Simulation summary

Experimentally, unstrained CoPt (phase not stated) has a band gap of 0 eV (metallic, no gap). At the OFR2 level, L10 CoPt [P4/mmm, No. 123] (biaxial ε_∥ = +4.5%, (001) plane) shows a computed bandgap energy of 0.0 eV.
At the DD-PBE0 level, CsRbH2Cl4 [I422, No. 97] (under an applied pressure of 1.5 GPa) shows a computed bandgap energy of 8.7 eV.
According to DFT-HSE06, Hf6CoTe2 [P-62m] (on the lattice of Hf6CoSe2) has a computed bandgap energy of 0.0 eV.
At the TASK level, TiNb4 [C2/m, No. 12] (uniaxial [100] strain of -1.6%) shows a computed bandgap energy of 0.0 eV.